{"compound": "Cu2ZnB2O6", "space_group": "P21/c", "method": "DFT (r2SCAN)", "electron effective mass along b [m0]": 9.4, "electron effective mass m_e* at 18° to [101] [m0]": 12}
{"compound": "Na2SO4", "space_group": "Pnma", "method": "DFT (r2SCAN)", "electron effective mass along c [m0]": 0.52, "electron effective mass along the a axis [m0]": 0.53, "electron effective mass along b [m0]": 0.55}
{"compound": "C₂₂H₁₄Cl₂O", "space_group": "Pc", "method": "r²SCAN+rVV10", "electron effective mass along the a axis [m0]": 1.7, "electron effective mass along b [m0]": 22, "out-of-plane (⊥ ab) electron effective mass m* [m0]": 45}
{"compound": "Na₂ZnGeS₄", "space_group": "I4̄", "method": "DFT (r2SCAN)", "in-plane (ab) electron effective mass [m0]": 0.37, "electron effective mass along c [m0]": 0.41}
{"compound": "BaIn2ZrCl8", "space_group": "P2/m", "method": "r²SCAN+rVV10", "electron effective mass along b [m0]": 2.6, "effective electron mass at 15° to the c direction [m0]": 2.8, "effective mass of electrons at an angle of 15° to the normal of the (100) plane [m0]": 9.5}
{"compound": "Ag₂CuTaS₄", "space_group": "Pmn2₁", "method": "DFT (r2SCAN)", "electron effective mass along c [m0]": 0.65, "electron effective mass along b [m0]": 1.4, "electron effective mass along the a axis [m0]": 2.9}
{"compound": "TlIO₄", "space_group": "I4₁/a", "method": "DFT (r2SCAN)", "in-plane (ab) electron effective mass [m0]": 0.79, "electron effective mass along c [m0]": 1.0}
{"compound": "GdRuO₄", "space_group": "P1̄", "method": "DFT (r2SCAN)", "conduction-band effective mass at 3° to the b direction [m0]": 0.43, "electron m* at 3° relative to the a axis [m0]": 2.5, "out-of-plane (⊥ ab) electron effective mass m* [m0]": 48}
{"compound": "Nd(SH)₂Cl", "space_group": "P2₁/m", "method": "DFT (r2SCAN)", "effective mass of electrons at an angle of 2° to the normal of the (100) plane [m0]": 0.58, "electron effective mass along b [m0]": 0.74, "effective electron mass at 2° to the c direction [m0]": 0.90}
{"compound": "KLiReBr₆", "space_group": "P3̄1c", "method": "r²SCAN+rVV10", "in-plane (ab) electron effective mass [m0]": 7.2, "electron effective mass along c [m0]": 21}
{"compound": "Sr14Nb6O29", "space_group": "P1", "method": "DFT (r2SCAN)", "effective mass of electrons at an angle of 9° to the normal of the (100) plane [m0]": 2.1, "conduction-band effective mass at 8° to the b direction [m0]": 5.4}
{"compound": "TlGdW2O8", "space_group": "C2/c", "method": "DFT (r2SCAN)", "effective electron mass at 19° to the c direction [m0]": 1.1, "effective mass of electrons at an angle of 19° to the normal of the (100) plane [m0]": 2.8, "electron effective mass along b [m0]": 7.1}
{"compound": "C₆H₁₀Cl₂N₂", "space_group": "C2/c", "method": "r²SCAN+rVV10", "electron effective mass along c [m0]": 3.8, "electron effective mass perpendicular to the bc plane [m0]": 8.7, "electron effective mass along b [m0]": 11}
{"compound": "ErBiO4", "space_group": "C2/c", "method": "DFT (r2SCAN)", "electron effective mass along c [m0]": 0.29, "electron effective mass along b [m0]": 0.38, "electron effective mass perpendicular to the bc plane [m0]": 0.39}
{"compound": "Ba3Cu3Sc4O12", "space_group": "I4/mcm", "method": "DFT (r2SCAN)", "in-plane (ab) electron effective mass [m0]": 4.1, "electron effective mass along c [m0]": 1.8}
{"compound": "BaBe₂(BO₃)₂", "space_group": "Fddd", "method": "DFT (r2SCAN)", "electron effective mass along the a axis [m0]": 0.39, "electron effective mass along c [m0]": 0.60, "electron effective mass along b [m0]": 0.66}
{"compound": "CaFe₂(P₂O₇)₂", "space_group": "P1̄", "method": "r²SCAN+U", "electron m* at 8° relative to the a axis [m0]": 13}
{"compound": "C₃₀H₂₂F₁₀N₂O₄", "space_group": "P1̄", "method": "r²SCAN+rVV10", "m_e* (⊥ ac) [m0]": 6.0}
{"compound": "K₅ScO₄", "space_group": "Pmmn", "method": "DFT (r2SCAN)", "electron effective mass along b [m0]": 0.54, "electron effective mass along the a axis [m0]": 0.56, "electron effective mass along c [m0]": 0.59}
{"compound": "Cu₂InO₄", "space_group": "I4₁/a", "method": "DFT (r2SCAN)", "in-plane (ab) electron effective mass [m0]": 1.5, "electron effective mass along c [m0]": 1.2}
{"compound": "C13H11NNiO6", "space_group": "P-1", "method": "r²SCAN+rVV10", "effective mass of electrons at an angle of 21° to the normal of the (100) plane [m0]": 7.3, "electron effective mass m_e* at 7° to [11̄1̄] [m0]": 13, "electron effective mass m_e* at 7° to [011̄] [m0]": 49}
{"compound": "CrTh₃N₆", "space_group": "Cmc2₁", "method": "DFT (r2SCAN)", "electron effective mass along the a axis [m0]": 3.3, "electron effective mass along b [m0]": 5.0, "electron effective mass along c [m0]": 7.7}
{"compound": "In3O4F", "space_group": "Cc", "method": "DFT (r2SCAN)", "effective mass of electrons at an angle of 7° to the normal of the (100) plane [m0]": 0.25, "electron effective mass perpendicular to that direction [m0]": 0.23}
{"compound": "C₂₂H₂₆O₄", "space_group": "P1̄", "method": "r²SCAN+rVV10", "electron m* at 9° relative to the a axis [m0]": 1.2, "electron effective mass m_e* at 12° to [11̄0] [m0]": 7.5}
{"compound": "AgScSeS", "space_group": "Cm", "method": "DFT (r2SCAN)", "electron effective mass m_e* at 16° to [101̄] [m0]": 0.43, "electron effective mass along b [m0]": 0.44, "electron effective mass m_e* at 15° to [101] [m0]": 1.8}
{"compound": "CsTlZn₂Cl₈", "space_group": "R3̄", "method": "r²SCAN+rVV10", "in-plane (ab) electron effective mass [m0]": 1.1, "electron effective mass along c [m0]": 2.6}
{"compound": "NaMnVO₄", "space_group": "Pnma", "method": "r²SCAN+U", "electron effective mass along the a axis [m0]": 4.9, "electron effective mass along b [m0]": 35}
{"compound": "C17H19Co", "space_group": "P21", "method": "r²SCAN+rVV10", "electron effective mass along b [m0]": 5.0, "electron effective mass along c [m0]": 16}
{"compound": "RaSn₃Br₈", "space_group": "R3̄m", "method": "r²SCAN+rVV10", "in-plane (ab) electron effective mass [m0]": 0.62, "electron effective mass along c [m0]": 2.7}
{"compound": "Rb₃Ta₃O₆(BO₃)₂", "space_group": "P6̄2m", "method": "DFT (r2SCAN)", "in-plane (ab) electron effective mass [m0]": 0.86, "electron effective mass along c [m0]": 0.39}
{"compound": "C₁₆H₁₆NO₂Ru", "space_group": "P1̄", "method": "r²SCAN+rVV10", "electron m* at 3° relative to the a axis [m0]": 9.8}
{"compound": "C₁₆H₁₆CuN₂S₄", "space_group": "P2₁/c", "method": "r²SCAN+rVV10", "electron effective mass along b [m0]": 7.7, "electron effective mass along the a axis [m0]": 18}